orthorhombic Hf3InP (Cmcm) by MACE-MPA-0 (machine-learned potential) → shear modulus (Hill average) 42.47 GPa, Young's modulus (Hill average) 111.9 GPa, highest zone-centre vibration of the computed cell 370.8 cm⁻¹, Poisson's ratio (Hill average) 0.317, longitudinal speed of sound in a polycrystal 3.809 km/s, transverse speed of sound in a polycrystal 1.970 km/s
orthorhombic Ta2CoIrGe2 (Pmc2_1) by PET-OMat-S (machine-learned potential) → shear modulus (Hill average) 88.78 GPa, Young's modulus (Hill average) 234.9 GPa, highest zone-centre vibration of the computed cell 284.4 cm⁻¹, energy of mixing from TaCoGe and TaIrGe in the Pnma structure -3.186 meV/atom, Poisson's ratio (Hill average) 0.323, longitudinal speed of sound in a polycrystal 4.921 km/s
trigonal CuRhF6 (P-31c) by SevenNet-l3i5+D3(BJ) (machine-learned potential) → shear modulus (Hill average) 22.98 GPa, Young's modulus (Hill average) 57.29 GPa, elastic constant C11 58.83 GPa, elastic constant C12 17.59 GPa, elastic constant C13 27.88 GPa, elastic constant C33 84.55 GPa
CuSbSe (P213) by PET-OMat-S (machine-learned potential) → shear modulus (Hill average) 22.53 GPa, Young's modulus (Hill average) 60.66 GPa, elastic constant C11 93.44 GPa, elastic constant C12 51.82 GPa, elastic constant C44 23.76 GPa, Poisson's ratio (Hill average) 0.346
orthorhombic In2Al2GaP3S3 (Pmm2) by PET-MAD-S 1.6 (machine-learned potential) → shear modulus (Hill average) 26.43 GPa, Young's modulus (Hill average) 67.11 GPa, highest zone-centre vibration of the computed cell 446.8 cm⁻¹, energy of mixing from In2Ga3P3S3 and In2Al3P3S3 in the Pmm2 structure -9.316 meV/atom, Poisson's ratio (Hill average) 0.270, longitudinal speed of sound in a polycrystal 4.871 km/s
Sr4AgAu3Bi4 (P-43m) by HSE06 → shear modulus (Hill average) 18.56 GPa, Young's modulus (Hill average) 49.08 GPa, highest zone-centre vibration of the computed cell 133.8 cm⁻¹, energy of mixing from SrAuBi and SrAgBi in the F-43m structure 1.989 meV/atom, Poisson's ratio (Hill average) 0.322, longitudinal speed of sound in a polycrystal 2.870 km/s
trigonal Rb5KAsBi (P3m1) by MACE-MPA-0 (machine-learned potential) → shear modulus (Hill average) 3.25 GPa, Young's modulus (Hill average) 8.79 GPa, highest zone-centre vibration of the computed cell 105.2 cm⁻¹, energy of mixing from K6AsBi and Rb6AsBi in the P-6m2 structure 9.514 meV/atom, Poisson's ratio (Hill average) 0.354, longitudinal speed of sound in a polycrystal 2.091 km/s
monoclinic MgCu2SiS2TeSe (Cm) by HSE06 → shear modulus (Hill average) 26.25 GPa, Young's modulus (Hill average) 68.16 GPa, energy of mixing from MgCu2SiS2Se2 and MgCu2SiS2Te2 in the Fmm2 structure 3.053 meV/atom, Poisson's ratio (Hill average) 0.298, longitudinal speed of sound in a polycrystal 4.605 km/s, transverse speed of sound in a polycrystal 2.470 km/s